Computed values

We ran rev-vdW-DF2 on trigonal Au2 Ge2 Te5 (space group No. 164) (-2.4% uniaxial strain parallel to [1-100]) and found that its V/N is 25.5 Å3/atom. When trigonal Se1 Sn3 Te2 (space group No. 164) (cell parameters taken from Pb3SeTe2) is calculated with PBEsol, the mean nearest-neighbour distance is 3.142 Å and the Sn-site bond length averaged over the 6 nearest neighbours is 3.166 Å. When Y3Sc2InN6 (space group P2/m) is calculated with PBE (remark: without LO-TO splitting), the highest optical phonon frequency at Γ is 610 cm^-1. When tetragonal Al2 La1 O6 Y1 (space group No. 123) is calculated with PBE (remark: doubtful), the orientationally averaged effective hole mass (harmonic average) is 0.832 m_e. When purple plague (AuAl2) is calculated with r2SCAN+D4, the bulk modulus K is 123 GPa. When NaCl-type HfO is calculated with LDA, the average DOS within approximately ±0.2 eV of the Fermi level is 0.467 states/eV per atom and the average electron speed at the Fermi level is 7.494 10⁵ m/s. When tetragonal Cl1 F2 V1 (space group No. 123) (biaxially strained by +1.5% in the (110) plane) is calculated with PBE, the net magnetization is 0.50 Bohr magnetons per atom. When a freestanding sheet of Bi1 S1 Sc1 Te2 (isotropic in-plane strain of +1%) is calculated with PBEsol, the calculated minimum direct band gap is 0.834 eV.